Simulation summary

Compound, Symmetry, experiment, Method, B_0 [GPa]
monoclinic Ag1 As1 Ca4, P2/m, -, HSE06+D3(BJ), 25
rhombohedral Al1 Bi1 Ca2 O6, R3, -, PBEsol, 129
orthorhombic Al2 Bi1 O8 Sb1, Cmmm, -, r2SCAN, 213
hexagonal Cd1 Cu6 Si1, P-6m2, -, PBEsol, 150
trigonal Cl6 Li1 Rb1 Sn1, P312, -, PBEsol, 14
YCuPb5, P4/mmm, -, PET-OMat-S (machine-learned potential), 46
tetragonal In1 Rh1 Ti4, P4/mmm, -, PBEsol, 135
tetragonal Hg3 Te5 Zn2, I-4m2, -, PBEsol, 45
tetragonal Cu1 Ir1 V2, P4/mmm, -, MACE-MPA-0 (machine-learned potential), 182
YPt2Al, P63/mmc, -, PET-OMat-S (machine-learned potential), 125
rhombohedral Al3 Cu1 Ti2, R-3m, -, PBEsol, 128
trigonal Cd4 Hg2 Se1 Te5, P3m1, -, PET-OMat-S (machine-learned potential), 35
monoclinic Cd1 S2 Se1 Te1 Zn3, Cm, -, Stillinger-Weber (force field), 75
cubic H4 Li3 Na1, Pm-3m, -, LDA, 36
LiBiTe2, R-3m, -, PBEsol, 34
tetragonal Re1 Ta5, P4/mmm, -, SevenNet-l3i5 (machine-learned potential), 219
tetragonal B2 Co1 Ni1 Sc1, I-4m2, -, PBEsol, 224
tetragonal Ag2 Ga1 Se4 Y1, I-4, -, PET-MAD-S 1.6 (machine-learned potential), 50
cubic Al1 O6 Sc1 Sr2, Fm-3m, -, PET-OMAD-S (machine-learned potential), 146
trigonal O6 S1 Sn1 Sr1, P312, -, HSE06, 118
orthorhombic Ag4 Ga1 Si3 Y2, Amm2, -, MACE-MPA-0 (machine-learned potential), 88
BaAu2SnSe4, I222, -, PET-OMat-S (machine-learned potential), 25
tetragonal Cu2 Li1 Y3, P4/mmm, -, HSE06, 47
Cs2SnH6, P-3m1, -, LDA, 22
platinum, -, "bulk modulus = 282.7 GPa (fcc, 298 K, derived from single-crystal elastic constants)", PBEsol, 290
orthorhombic Ge1 Si5, Cmc21, -, PET-OMAD-S (machine-learned potential), 75
monoclinic Ba3 Hf2 Se8 Sr1, C2, -, PBEsol, 28
orthorhombic Ga1 Ge1 Y2, Amm2, -, PET-MAD-S 1.6 (machine-learned potential), 67
PdCoIn2, Fm-3m, -, HSE06, 109
rhombohedral Hf1 Ni3 Ti1 W1, R3m, -, HSE06, 198
trigonal Hf2 S1 Se2 Te1, P3m1, -, BEEF-vdW, 19
orthorhombic C4 Si3 Ti1, Amm2, -, PET-OMat-S (machine-learned potential), 187